First-principles data

We ran r2SCAN on hexagonal Gd$_{2}$O$_{3}$ (P$\bar{3}$m1) and found that its highest magnetic moment on any atom is 6.84 μB, its saturation magnetization is 0.00 T and its E(lowest non-FM order) − E(FM) is -5 meV per magnetic atom. When Fe$_{3}$MoSc$_{2}$ (P6$_{3}$/mmc) is calculated with r2SCAN, the highest magnetic moment on any atom is 2.37 μB, the saturation magnetization is 0.00 T, the magnitude of the spin polarization at the Fermi level is 0.00 % and the E(lowest non-FM order) − E(FM) is -59 meV per magnetic atom. We ran r2SCAN+rVV10 on the (210) face of marcasite CoS$_{2}$ and found that its work function φ is 5.24 eV. We ran r2SCAN on Ti3FeCo4B2 (P4/mbm) and found that its formation energy from the elements is -0.47 eV/atom. We ran r2SCAN on Ti$_{5}$K$_{2}$Se$_{8}$ (Pm) and found that its highest magnetic moment on any atom is 0.99 μB, its saturation magnetization is 0.04 T, its magnitude of the spin polarization at the Fermi level is 49 % and its E(lowest non-FM order) − E(FM) is -21 meV per magnetic atom. When Fe$_{16}$Ti$_{3}$Zr$_{4}$Sc (P$\bar{4}$3m) is calculated with r2SCAN, the mass density is 7.02 g/cc, the ΔE vs. competing phases is 0 meV per atom, the energy of cohesion is 5.02 eV/atom and the DOS(E$_{F}$) is 0.58 per eV per atom. When ZnSiO$_{2}$ (P$\bar{6}$m2) is calculated with r2SCAN, the mass density is 3.40 g/cc, the ΔE vs. competing phases is 36 meV per atom, the energy of cohesion is 5.19 eV/atom and the DOS(E$_{F}$) is 0.05 per eV per atom. We ran r2SCAN+rVV10 on SnAl$_{2}$ZnO$_{6}$ (Pc) and found that its mass density is 5.44 g/cc, its ΔE vs. competing phases is 64 meV per atom and its energy of cohesion is 5.56 eV/atom. When TeSO (P$\bar{1}$) is calculated with r2SCAN+rVV10, the average volume per atom is 22.6 Å^3/atom. We ran r2SCAN on the (10$\bar{1}$0) face of V$_{2}$P (P$\bar{6}$2m) and found that its work function φ is 4.34 eV. When Fe$_{17}$CoMg$_{6}$O$_{31}$N (P1) is calculated with r2SCAN, the modulus of rigidity (G) is 73 GPa and the Young's modulus is 193 GPa. When TiFeBa$_{3}$N$_{4}$ (C2/c) (compare: mixture) is calculated with RPBE against the same mixture relaxed again, the E$_{RPBE}$(compound) − E$_{RPBE}$(competing-phase mixture) is -13 meV per atom. When SnAlO$_{2}$ (P2$_{1}$2$_{1}$2$_{1}$) is calculated with r2SCAN+rVV10, the mass density is 4.89 g/cc, the ΔE vs. competing phases is 339 meV per atom, the energy of cohesion is 5.36 eV/atom and the DOS(E$_{F}$) is 0.06 per eV per atom. We ran r2SCAN on BeRu$_{35}$O$_{2}$ (P3m1) and found that its modulus of rigidity (G) is 198.9 GPa and its Young's modulus is 497 GPa. We ran r2SCAN on BeNbB (P$\bar{6}$m2) and found that its theoretical band gap is 0.00 eV. We ran r2SCAN on Fe$_{2}$Mg$_{5}$O$_{8}$ (P$\bar{3}$m1) and found that its magnetization allowing for noncollinear spins is 0.00 T and its net magnetic moment per magnetic atom with unconstrained spin directions is 0.00 μB.